First-principles data

TlAsTeO6 (space group Imma, no. 74)
functional: r2SCAN meta-GGA
formation energy: -1.12 eV per atom

LaCo4Zn (space group Cmmm)
functional: r2SCAN meta-GGA
formation energy: -0.08 eV per atom

Sb18IF53 (space group P1, no. 1)
functional: optB86b-vdW
formation energy: -2.35 eV per atom

Ti5HgB8 (space group P-6m2, no. 187)
functional: r2SCAN meta-GGA
formation energy: -0.97 eV per atom